DFT results

CsTi(C2O4)2·5H2O in P21/m by r2SCAN+U+rVV10 => elastic constant (C44) 19.6 GPa, elastic constant (C55) 16.2 GPa, elastic constant (C66) 11.5 GPa, elastic constant (C15) -2.1 GPa, elastic constant (C25) -7.8 GPa, elastic constant (C35) -12.0 GPa
IrO6Sr3Zn in C2/c by DFT-r2SCAN => elastic constant (C11) 189 GPa, elastic constant (C12) 65.3 GPa, elastic constant (C13) 95.8 GPa, elastic constant (C22) 198 GPa, elastic constant (C23) 76.4 GPa, elastic constant (C33) 200 GPa